Computed values

| Formula | Case | Theory | Remark | Result |
|---|---|---|---|---|
| bixbyite Y2O3 | F atom occupying an O lattice site (FO), μ_tot(q = 0) = 1 μB, μ_tot(q = -1) = 0 μB, q = 0 in a metastable atomic configuration | DD-r2SCAN | it has rearranged away from the named sites; the host also self-traps holes; such values missed their lab check | spectral width of the emission at T = 0 K (h⁺ capture, initial q = -1) 0.48 eV |
| aqueous cleavage of the Si-C bond of SiF3-CH=CH2 (a cluster model of a low-k film, as made or after a plasma) by HF | associative pathway, 3 additional explicit waters, etchant concentration 1 mol/L | r2SCAN-D4/SMD//B3LYP-D4 | this method missed its lab check | free energy of activation ΔG_act (25 °C, max. rise from reactants or any prior minimum) 86.1 kJ/mol; common logarithm of the transition-state theory (TST) rate per bond per second in 1 molar etchant at 25 °C -2.3 |